Simulation summary

Compound	Case	Theory	Remark	Isotropic hyperfine constant a_iso of ¹³⁹La [MHz]	Anisotropic HF constant b of ¹³⁹La (defined by A∥ = a + 2b) [MHz]
A-type lanthanum sesquioxide	hafnium–vacancy defect pair (Hf_La–V_La), charge -3, spin 1/2, about C1 symmetry, nucleus: La with 7 O at 2.39 to 2.74 Å, 3.88 Å from the atom with the most spin	PBEsol on HSE06 geometries	not fully relaxed; probably depends on the cell's size; the isotropic part lacks core polarization	11.4	7.60